Simulation summary

Formula & Symmetry & Theory & Result \\
\hline
orthorhombic BaCoSb$_{2}$ & Cmcm, no. 63 & r2SCAN+rVV10 & number of electrons in occupied 5p states per Sb atom 3.9; E$_{F}$-referenced center of mass of the occupied Sb 5p partial DOS -2.97 eV \\
CsRbTiO3 & C2/c & r²SCAN & number of electrons in occupied 5p states per Cs atom 5.9; Cs 5p-band center vs. VBM (occupied states) -7.54 eV; number of electrons in occupied 4p states per Rb atom 6.0; Rb 4p-band center vs. VBM (occupied states) -9.69 eV; number of electrons in occupied 3d states per Ti atom 2.1; Ti 3d-band center vs. VBM (occupied states) -2.27 eV \\
monoclinic C$_{13}$H$_{10}$ClI$_{2}$N & C2/c, no. 15 & r2SCAN+rVV10 & number of electrons in occupied 5p states per I atom 5.0; I 5p-band center vs. VBM (occupied states) -1.35 eV; number of electrons in occupied 3p states per Cl atom 5.6; Cl 3p-band center vs. VBM (occupied states) -1.40 eV \\
tetragonal FePt$_{2}$ & I4/mmm, no. 139 & r²SCAN & number of electrons in occupied 3d states per Fe atom 6.5; E$_{F}$-referenced center of mass of the occupied Fe 3d partial DOS -3.55 eV; number of electrons in occupied 5d states per Pt atom 9.0; E$_{F}$-referenced center of mass of the occupied Pt 5d partial DOS -3.50 eV \\
Na4Au2BiP & Amm2 & r²SCAN & number of electrons in occupied 5d states per Au atom 9.7; Au 5d-band center vs. VBM (occupied states) -4.15 eV; number of electrons in occupied 6s states per Bi atom 1.8; Bi 6s-band center vs. VBM (occupied states) -10.53 eV; number of electrons in occupied 6p states per Bi atom 4.4; Bi 6p-band center vs. VBM (occupied states) -1.61 eV \\
triclinic C$_{16}$H$_{15}$NO$_{3}$S & P$\bar{1}$, no. 2 & r2SCAN+rVV10 & number of electrons in occupied 2p states per C atom 2.8; C 2p-band center vs. VBM (occupied states) -5.00 eV; number of electrons in occupied 1s states per H atom 0.7; H 1s-band center vs. VBM (occupied states) -5.83 eV; number of electrons in occupied 2p states per O atom 4.8; O 2p-band center vs. VBM (occupied states) -4.30 eV \\
monoclinic LiCa$_{2}$ScTe$_{4}$ & P2/m, no. 10 & r2SCAN+rVV10 & number of electrons in occupied 3d states per Sc atom 1.6; number of electrons in occupied 5s states per Te atom 1.8; Te 5s-band center vs. VBM (occupied states) -10.52 eV; number of electrons in occupied 5p states per Te atom 5.1; Te 5p-band center vs. VBM (occupied states) -2.09 eV \\
Gd5Mo2O12 & P1 & r2SCAN+U & number of electrons in occupied 5d states per Gd atom 1.2; Gd 5d-band center vs. VBM (occupied states) -3.65 eV; number of electrons in occupied 4f states per Gd atom 7.1; Gd 4f-band center vs. VBM (occupied states) -3.42 eV; number of electrons in occupied 4d states per Mo atom 3.7; Mo 4d-band center vs. VBM (occupied states) -4.52 eV \\
monoclinic C$_{18}$H$_{12}$N$_{6}$O$_{4}$Zn & C2, no. 5 & r2SCAN+rVV10 & number of electrons in occupied 3d states per Zn atom 9.9; Zn 3d-band center vs. VBM (occupied states) -4.49 eV; number of electrons in occupied 2p states per C atom 2.7; C 2p-band center vs. VBM (occupied states) -4.85 eV; number of electrons in occupied 2p states per O atom 4.8; O 2p-band center vs. VBM (occupied states) -2.59 eV \\
triclinic CsRb$_{6}$KO & P1, no. 1 & r²SCAN & number of electrons in occupied 5p states per Cs atom 6.0; E$_{F}$-referenced center of mass of the occupied Cs 5p partial DOS -11.20 eV; number of electrons in occupied 4p states per Rb atom 6.0; E$_{F}$-referenced center of mass of the occupied Rb 4p partial DOS -13.26 eV; number of electrons in occupied 3p states per K atom 6.0; E$_{F}$-referenced center of mass of the occupied K 3p partial DOS -16.35 eV \\
monoclinic NiPtGe$_{2}$ & P2$_{1}$/m, no. 11 & r²SCAN & number of electrons in occupied 4p states per Ge atom 2.8; E$_{F}$-referenced center of mass of the occupied Ge 4p partial DOS -4.34 eV \\
monoclinic LiV$_{5}$Cl$_{12}$ & C2/m, no. 12 & r2SCAN+U+rVV10 & number of electrons in occupied 3d states per V atom 3.6; E$_{F}$-referenced center of mass of the occupied V 3d partial DOS -1.42 eV; number of electrons in occupied 3p states per Cl atom 5.5; E$_{F}$-referenced center of mass of the occupied Cl 3p partial DOS -3.91 eV \\
orthorhombic Ba$_{2}$SbO$_{5}$ & Pnma, no. 62 & r²SCAN & number of electrons in occupied 2p states per O atom 5.1; E$_{F}$-referenced center of mass of the occupied O 2p partial DOS -1.68 eV \\
triclinic C$_{19}$H$_{11}$Cl$_{2}$N$_{3}$O$_{2}$S & P$\bar{1}$, no. 2 & r2SCAN+rVV10 & number of electrons in occupied 2p states per N atom 3.2; N 2p-band center vs. VBM (occupied states) -5.50 eV; number of electrons in occupied 3p states per S atom 3.9; S 3p-band center vs. VBM (occupied states) -3.64 eV; number of electrons in occupied 3p states per Cl atom 5.0; Cl 3p-band center vs. VBM (occupied states) -3.43 eV \\
tetragonal Sc$_{2}$HfZn$_{3}$ & P4/mmm, no. 123 & r²SCAN & number of electrons in occupied 3d states per Sc atom 2.1; E$_{F}$-referenced center of mass of the occupied Sc 3d partial DOS -1.59 eV; number of electrons in occupied 5d states per Hf atom 3.6; E$_{F}$-referenced center of mass of the occupied Hf 5d partial DOS -1.91 eV; number of electrons in occupied 3d states per Zn atom 9.9; E$_{F}$-referenced center of mass of the occupied Zn 3d partial DOS -7.29 eV \\
tetragonal Ag$_{2}$SnF$_{6}$ & P4$_{2}$/mnm, no. 136 & r²SCAN & number of electrons in occupied 4d states per Ag atom 10; Ag 4d-band center vs. VBM (occupied states) -0.71 eV; number of electrons in occupied 5s states per Sn atom 0.5; Sn 5s-band center vs. VBM (occupied states) -7.96 eV; number of electrons in occupied 5p states per Sn atom 0.7; Sn 5p-band center vs. VBM (occupied states) -5.61 eV \\
BaF$_{5}$In & Pmc2$_{1}$, No. 26 & r²SCAN & number of electrons in occupied 2p states per F atom 5.7; F 2p-band center vs. VBM (occupied states) -1.65 eV \\
triclinic C$_{16}$H$_{18}$Cs$_{2}$N$_{4}$O$_{12}$V$_{2}$ & P$\bar{1}$, no. 2 & r2SCAN+rVV10 & number of electrons in occupied 5p states per Cs atom 6.0; Cs 5p-band center vs. VBM (occupied states) -6.72 eV; number of electrons in occupied 3d states per V atom 3.0; V 3d-band center vs. VBM (occupied states) -3.52 eV; number of electrons in occupied 2p states per C atom 2.6; C 2p-band center vs. VBM (occupied states) -5.12 eV \\
orthorhombic TiIr$_{2}$Al$_{3}$ & Pmc2$_{1}$, no. 26 & r²SCAN & number of electrons in occupied 3d states per Ti atom 2.8; E$_{F}$-referenced center of mass of the occupied Ti 3d partial DOS -2.32 eV; number of electrons in occupied 5d states per Ir atom 8.1; E$_{F}$-referenced center of mass of the occupied Ir 5d partial DOS -3.35 eV; number of electrons in occupied 3p states per Al atom 2.2; E$_{F}$-referenced center of mass of the occupied Al 3p partial DOS -4.10 eV \\
orthorhombic MgW$_{2}$O$_{6}$ & Pmn2$_{1}$, no. 31 & r2SCAN+U & number of electrons in occupied 5d states per W atom 3.2; W 5d-band center vs. VBM (occupied states) -5.51 eV; number of electrons in occupied 2p states per O atom 5.0; O 2p-band center vs. VBM (occupied states) -4.93 eV \\
hexagonal AgCuF$_{3}$ & P6$_{3}$/mmc, no. 194 & r2SCAN+U & number of electrons in occupied 4d states per Ag atom 9.9; Ag 4d-band center vs. VBM (occupied states) -0.76 eV; number of electrons in occupied 3d states per Cu atom 9.1; Cu 3d-band center vs. VBM (occupied states) -4.16 eV; number of electrons in occupied 2p states per F atom 5.7; F 2p-band center vs. VBM (occupied states) -4.34 eV \\
Y2Te3 & C2/m & r2SCAN+rVV10 & number of electrons in occupied 4d states per Y atom 1.9; number of electrons in occupied 5s states per Te atom 1.7; Te 5s-band center vs. VBM (occupied states) -10.47 eV; number of electrons in occupied 5p states per Te atom 4.6; Te 5p-band center vs. VBM (occupied states) -2.04 eV \\
Sr5Cu2In & I4/mcm & r²SCAN & number of electrons in occupied 3d states per Cu atom 9.9; E$_{F}$-referenced center of mass of the occupied Cu 3d partial DOS -2.89 eV; number of electrons in occupied 5s states per In atom 1.7; E$_{F}$-referenced center of mass of the occupied In 5s partial DOS -5.18 eV; number of electrons in occupied 5p states per In atom 3.6; E$_{F}$-referenced center of mass of the occupied In 5p partial DOS -1.03 eV \\
rhombohedral Rb$_{4}$YNp$_{3}$S$_{8}$ & R$\bar{3}$m, no. 166 & r2SCAN+rVV10 & number of electrons in occupied 3p states per S atom 4.8; S 3p-band center vs. VBM (occupied states) -3.28 eV \\
tetragonal V$_{4}$Ga$_{2}$N & I4$_{1}$/amd, no. 141 & r²SCAN & number of electrons in occupied 3d states per V atom 3.9; E$_{F}$-referenced center of mass of the occupied V 3d partial DOS -1.98 eV; number of electrons in occupied 4s states per Ga atom 1.1; E$_{F}$-referenced center of mass of the occupied Ga 4s partial DOS -7.46 eV; number of electrons in occupied 4p states per Ga atom 2.5; E$_{F}$-referenced center of mass of the occupied Ga 4p partial DOS -3.40 eV \\
orthorhombic Ti$_{5}$Ga$_{2}$As & Amm2, no. 38 & r²SCAN & number of electrons in occupied 4s states per As atom 1.5; E$_{F}$-referenced center of mass of the occupied As 4s partial DOS -12.14 eV; number of electrons in occupied 4p states per As atom 3.8; E$_{F}$-referenced center of mass of the occupied As 4p partial DOS -4.18 eV \\
monoclinic GdBiBr$_{6}$ & C2, no. 5 & r2SCAN+rVV10 & number of electrons in occupied 4p states per Br atom 5.3; Br 4p-band center vs. VBM (occupied states) -1.43 eV \\
trigonal Mg$_{2}$Al$_{2}$Se$_{4}$S & P$\bar{3}$m1, no. 164 & r2SCAN+rVV10 & number of electrons in occupied 3p states per Al atom 1.6; number of electrons in occupied 4p states per Se atom 4.8; Se 4p-band center vs. VBM (occupied states) -2.79 eV; number of electrons in occupied 3p states per S atom 5.4; S 3p-band center vs. VBM (occupied states) -2.44 eV \\
monoclinic Sc$_{3}$TeSe & P2$_{1}$/m, no. 11 & r²SCAN & number of electrons in occupied 4p states per Se atom 4.7; E$_{F}$-referenced center of mass of the occupied Se 4p partial DOS -5.43 eV \\
YRhAu2 & P4/mmm & r²SCAN & number of electrons in occupied 4d states per Y atom 2.1; E$_{F}$-referenced center of mass of the occupied Y 4d partial DOS -3.61 eV; number of electrons in occupied 4d states per Rh atom 8.5; E$_{F}$-referenced center of mass of the occupied Rh 4d partial DOS -2.16 eV; number of electrons in occupied 5d states per Au atom 9.6; E$_{F}$-referenced center of mass of the occupied Au 5d partial DOS -5.22 eV \\
hexagonal Cs$_{5}$CdNi$_{4}$F$_{15}$ & P6$_{3}$/mmc, no. 194 & r2SCAN+U & number of electrons in occupied 5p states per Cs atom 6.0; Cs 5p-band center vs. VBM (occupied states) -5.34 eV; number of electrons in occupied 4d states per Cd atom 10; Cd 4d-band center vs. VBM (occupied states) -5.74 eV; number of electrons in occupied 3d states per Ni atom 8.2; Ni 3d-band center vs. VBM (occupied states) -1.64 eV \\
Hf6ZnAl & P4/mmm & r²SCAN & number of electrons in occupied 5d states per Hf atom 3.2; E$_{F}$-referenced center of mass of the occupied Hf 5d partial DOS -1.66 eV; number of electrons in occupied 3d states per Zn atom 9.9; E$_{F}$-referenced center of mass of the occupied Zn 3d partial DOS -6.97 eV; number of electrons in occupied 3p states per Al atom 2.4; E$_{F}$-referenced center of mass of the occupied Al 3p partial DOS -2.57 eV \\